{"formula": "Ba2VSeS3", "sg": "P21", "xc": "PBEsol", "density of states within about 0.4 eV of the Fermi level [states/eV per atom]": 0.416, "spin polarisation near the Fermi level [%]": 87.64, "largest spin moment on one atom [μB]": 0.904, "energy of mixing from Ba2VS4 and Ba2VSe4 in the P21/m structure [meV/atom]": 8.036}